DFT results

## Ga3P2N (Cc), +1% uniaxial strain along [100]
DFT-PBEsol results
a: 6.321 Å
cell length b: 10.85 Å
lattice constant c: 6.218 Å
ρ: 4.704 g/cm3
average nearest-neighbor distance: 2.099 Å
minimum first-shell distance around N: 1.980 Å

## wurtzite CdSe, -1.6% biaxial strain in the (11-20) plane
DFT-PBEsol results
remark: without LO-TO splitting
maximum zone-center phonon frequency (no LO-TO splitting): 190 1/cm

## SnAs2Se4 (I-4m2)
PET-MAD-S 1.6 (machine-learned potential) results
volume: 24.4 Å3/atom

## BiSbSeTe2 (R3m), +2.4% biaxial strain in the (0001) plane
PBE+D3(BJ) results
remark: without LO-TO splitting
maximum zone-center phonon frequency (no LO-TO splitting): 162 1/cm

## cubic perovskite YAlO3 (Pm-3m)
DFT-PBEsol results
direction-averaged hole mass m_h (harmonic mean): 0.723 m₀
G_H: 148.2 GPa
Young's modulus E in the Hill approximation: 361.9 GPa
C11: 404.7 GPa
C12: 122.0 GPa

## ordered MgCuSi0.5Ge0.5O4 (Imm2), +2.4% biaxial strain in the (100) plane
DFT-PBEsol results
volume: 10.1 Å3/atom

## Ca3Ag3PBi2 (P-6)
DFT-PBEsol results
remark: without LO-TO splitting
maximum zone-center phonon frequency (no LO-TO splitting): 242 1/cm

## CaZn2Cu3 (Cmmm), -3% uniaxial strain along [100]
DFT-r2SCAN results
volume: 15.5 Å3/atom

## RbSnF3 (Pm-3m)
DFT-PBEsol results
direction-averaged hole mass m_h (harmonic mean): 0.209 m₀
G_H: 15.28 GPa
Young's modulus E in the Hill approximation: 41.20 GPa
C11: 89.52 GPa
C12: 22.92 GPa

## HfTe2 (P-3m1)
SevenNet-0 (machine-learned potential) results
E_form: -0.84 eV atom⁻¹

## CoIrNi2Si4 (Pm)
MACE-MPA-0 (machine-learned potential) results
remark: without LO-TO splitting
maximum zone-center phonon frequency (no LO-TO splitting): 395 1/cm

## Ba2SrTeO6 (R-3)
GW (G0W0@PBE) results
calculated energy band gap: 5.57 eV

## Fe2Ni (Fm-3m)
MACE-MPA-0 (machine-learned potential) results
E_form: 0.50 eV atom⁻¹

## SrCoNO2 (P4/mmm), +0.8% uniaxial strain along [110]
PET-OMat-S (machine-learned potential) results
volume: 11.7 Å3/atom

## Hf2ZrNbO8 (P-4m2), -1.5% uniaxial strain along [110]
MACE-MPA-0 (machine-learned potential) results
volume: 11.2 Å3/atom

## ZrTaSi2 (Pmmm)
DFT-PBE results
remark: doubtful: it includes the strain energy of another functional's geometry
E_form: -0.36 eV atom⁻¹

## WO3 (P-42_1m)
DFT (LDA) results
E_form: -2.46 eV atom⁻¹
measured: WO3 (monoclinic, P21/c): formation enthalpy -842.7 kJ/mol (298 K)

## half-Heusler TiPtGe (F-43m), +2.4% uniaxial strain along [001], other dimensions held
DFT-PBE results
E_strained − E_unstrained: 5.932 meV per atom
uniaxial stress (tension positive): 4.540 GPa

## Ir4ZnAlB4 (C2/m)
DFT-PBEsol results
E_form: -0.39 eV atom⁻¹

## anti-NiAs-type NbN, +1.6% biaxial strain in the (0001) plane, other dimensions held
DFT-PBE results
density of states N(E) averaged over approximately E_F ± 0.2 eV: 0.222 states/eV per atom
avg. Fermi velocity v_F: 4.491 10⁵ m/s
E_strained − E_unstrained: 12.74 meV per atom
avg. in-plane stress (+ = tension): 11.69 GPa

## GaSbP2 (P-4m2), at 1.5 GPa
DFT-r2SCAN results
calculated energy band gap: 0.00 eV

## TiMoN2 (P-3m1)
DFT (LDA) results
volume: 9.5 Å3/atom

## Cu2NiSn (Cmcm), -0.5% biaxial strain in the (001) plane
DFT-PBE results
maximum distance from Ni to its first-shell neighbors: 2.853 Å
(001) out-of-plane strain: 0.468 %

## NbWAl2N4 (P3m1)
DFT-PBEsol results
density of states N(E) averaged over approximately E_F ± 0.4 eV: 0.548 states/eV per atom

## ordered ZrS0.5Se0.5Te (P3m1), -1% uniaxial strain along [1-100]
PBE+D3(BJ) results
a: 3.711 Å
lattice constant c: 13.03 Å
ρ: 5.825 g/cm3
average nearest-neighbor distance: 2.716 Å
minimum first-shell distance around S: 2.548 Å
maximum distance from S to its first-shell neighbors: 2.550 Å

## TiCl4 (P2/c)
PBE+D3(BJ) results
remark: doubtful
conduction-band effective mass: 3.79 m₀

## TaTi2Al6 (C222), at 5 GPa
DFT-r2SCAN results
a: 4.938 Å
cell length b: 8.424 Å
lattice constant c: 6.898 Å
ρ: 5.077 g/cm3
average nearest-neighbor distance: 2.680 Å
minimum first-shell distance around Ta: 2.687 Å

## ordered ZnS0.5Se0.5 (P3m1), +1.6% biaxial strain in the (0001) plane, other dimensions held
DFT (LDA) results
conduction-band effective mass: 0.12 m₀

## Cr2Ti4O11 (C2/m)
PBE+U results
volume: 12.0 Å3/atom

## TaWSSe3 (P3m1), -1% uniaxial strain along [11-20]
DFT (LDA) results
calculated energy band gap: 0.00 eV

## ordered ZrSSe0.5Te0.5, nanosheet, +3% biaxial strain in its plane
DFT-PBE results
average nearest-neighbor distance: 2.668 Å
thickness t measured between outermost atomic centres: 3.183 Å
minimum first-shell distance around Zr: 2.573 Å
maximum distance from Zr to its first-shell neighbors: 2.957 Å

## SnGeSi10 (Cm), +2.4% biaxial strain in the (001) plane, other dimensions held
DFT-PBEsol results
E_strained − E_unstrained: 15.36 meV per atom
avg. in-plane stress (+ = tension): 4.597 GPa